| formula | symmetry | system | theory | remark | result | lab value |
|---|---|---|---|---|---|---|
| Ta5As4 | I4/m | - | DFT-r2SCAN | - | total e–ph coupling constant 0.31; share of the total EPC constant due to the three lowest-frequency phonon branches 18 %; SC transition temperature (Tc) 0.00 K; anisotropic superconducting transition temperature 0.00 K; electronic heat capacity coefficient renormalised by electron-phonon coupling 8.2 mJ/(K² mol of formula units); density of states at the Fermi level for both spins 0.30 per eV per atom | - |
| Mg1 O6 Sc2 Sn1 | R3, No. 146 | 600 K | DFT-r2SCAN | - | median mean free path of heat-carrying phonons 35 nm; median vg of heat-carrying phonons 4.0 km s⁻¹; median lifetime of heat-carrying phonons 6.4 ps | - |
| Ag5AuF4 | Cm | - | DFT-r2SCAN | - | silver phonon band centre 109 1/cm; gold phonon band centre 86 1/cm; fluorine phonon band centre 228 1/cm | - |
| Pd2 Si1 Y1 | Pnma, No. 62 | - | DFT-r2SCAN | - | plasma frequency 2.4 eV; Fermi-surface rms of the electron group velocity 0.34 ×10⁶ m/s; logarithmic average phonon frequency ω_log 14 meV; Allen–Dynes root-mean-square phonon frequency ω2 19 meV; electron-phonon coupling constant λ times mean square phonon energy 120 meV²; λ-weighted median phonon energy 13 meV | - |
| F12 Fr4 Hg3 Rb1 | Im-3m, No. 229 | - | DFT-r2SCAN | - | vibrational Helmholtz free energy at 50 K 23 meV atom⁻¹; vibrational Helmholtz free energy at 100 K 16 meV atom⁻¹; vibrational Helmholtz free energy at 200 K -13 meV atom⁻¹; vibrational Helmholtz free energy at 298 K -53 meV atom⁻¹; vibrational Helmholtz free energy at 600 K -218 meV atom⁻¹; vibrational Helmholtz free energy at 1000 K -496 meV atom⁻¹ | - |
| fluorite-type TmH2 | - | - | DFT-r2SCAN | - | plasma frequency 5.1 eV; Fermi-surface rms of the electron group velocity 0.75 ×10⁶ m/s; density of states at the Fermi level for both spins 0.19 per eV per atom; total e–ph coupling constant 0.32; electron-phonon coupling parameter for transport 0.41; energy below which phonons contribute 50% of the transport coupling constant λtr 15 meV | - |
| H1 K1 O10 P3 Sm1 | P-1, No. 2 | - | DFT-r2SCAN | without LO-TO splitting | highest phonon wavenumber at q = 0 (without LO–TO splitting) 2798 1/cm | - |
| AgScTe2 | P-421m | at 300 K | r2SCAN+rVV10 | - | median mean free path of heat-carrying phonons 21 nm; median vg of heat-carrying phonons 1.6 km s⁻¹; median lifetime of heat-carrying phonons 11 ps | - |
| L12 ScAl3 | - | - | DFT-r2SCAN | - | frequency-pressure slope of the highest phonon mode 5.7 cm-1/GPa; mode gamma of the highest-energy phonon 1.55; minimum mode Grüneisen parameter for frequencies at or above 50 cm-1 1.5; bulk modulus of elasticity 94 GPa | bulk modulus = 99 GPa (L1_2, 298 K) |
| Cr1 Cs1 Li1 O4 | P2_1/c, No. 14 | - | DFT-r2SCAN | - | Fröhlich coupling constant α for electrons 15.6; hole Fröhlich coupling constant 17.7; effective LO phonon energy ħω_LO 27 meV | - |
| F2 Mn1 O8 P2 V1 | P-1, No. 2 | 600 K | r2SCAN+U | - | median speed of heat-carrying phonons along the highest-κ direction 2.7 km s⁻¹; median relaxation time of heat-carrying phonons along the highest-κ direction 2.1 ps | - |
| Mo1 O12 P2 Zr2 | Pbcn, No. 60 | - | DFT-r2SCAN | - | frequency-pressure slope of the highest phonon mode 7.0 cm-1/GPa; mode gamma of the highest-energy phonon 0.38; bulk modulus of elasticity 64 GPa | - |
| K6MnS4 | P63mc | at 300 K | r2SCAN+rVV10 | - | 3rd-order/2nd-order force ratio in percent for thermal displacements with classical statistics 26; 100 × τ_4ph⁻¹/τ_total⁻¹ for heat-carrying modes 8; Wigner coherence term as a percentage of total κL 17 | - |
| Al1 I3 O9 | P6_3, No. 173 | - | DFT-r2SCAN | - | highest infrared-active longitudinal optical mode frequency 843 1/cm | - |
| Cs2 Li14 O14 Pb3 | Immm, No. 71 | - | DFT-r2SCAN | - | energy above the ground-state hull 0.0 meV atom⁻¹; atomisation energy per atom 3.93 eV/atom; crystallographic density Dx 5.29 g/cm³; E_form (SOC) -1.739 eV/atom | - |
| Cu1 P1 Si1 Zr1 | P4/nmm, No. 129 | - | DFT-r2SCAN | - | a-axis plasma energy 3.7 eV; plasma energy along the c axis 2.2 eV | - |
| LiAlTe2 | I-42d | - | r2SCAN+rVV10 | - | energy above the ground-state hull 0.0 meV atom⁻¹; atomisation energy per atom 3.42 eV/atom; crystallographic density Dx 4.05 g/cm³; E_form (SOC) -0.818 eV/atom | - |
| Ba3La4O9 | R3 | electrons | HSE06 with spin–orbit coupling | - | S at carrier concentration 1e+18 cm⁻³ and T = 600 K -508 μV/K; S at carrier concentration 1e+19 cm⁻³ and T = 600 K -312 μV/K; S at carrier concentration 1e+20 cm⁻³ and T = 600 K -134 μV/K; S at carrier concentration 1e+21 cm⁻³ and T = 600 K -2 μV/K | - |
| weberite-type Ca2Sb2O7 | - | - | DFT-r2SCAN | without LO-TO splitting | highest phonon wavenumber at q = 0 (without LO–TO splitting) 841 1/cm | - |
| α-V3S | - | 300 K | DFT-r2SCAN | - | frequency at 50% cumulative lattice thermal conductivity 80 1/cm; frequency at 90% cumulative lattice thermal conductivity 177 1/cm | - |
| Ge2 Mg6 Si1 | Immm, No. 71 | - | DFT-r2SCAN | - | magnesium phonon band centre 219 1/cm; germanium phonon band centre 151 1/cm; silicon phonon band centre 253 1/cm | - |
| Al1 O4 Sb1 | I4_1md, No. 109 | - | DFT-r2SCAN | - | electronic part of the relative permittivity (εel) 3.67; ionic dielectric constant ε_ion 6.77; RI 1.91; birefringence Δn 0.058; normal-incidence reflectance below the band gap 0.099; electronic polarizability volume 6.89 Å³ per formula unit | - |
| F6 Ga1 In1 | R-3, No. 148 | 600 K | DFT-r2SCAN | - | frequency at 50% cumulative lattice thermal conductivity 56 1/cm; frequency at 90% cumulative lattice thermal conductivity 201 1/cm | - |
| BaS2F10 | C2/c | - | r2SCAN+rVV10 | - | highest phonon frequency ω_max 823 1/cm; zone-center wavenumber νLO of the highest longitudinal mode 823 1/cm; phonon band center 309 1/cm; Debye temperature from the mean lattice vibrational frequency 593 K; largest gap in the phonon spectrum 34 1/cm; ZPE 57.5 meV atom⁻¹ | - |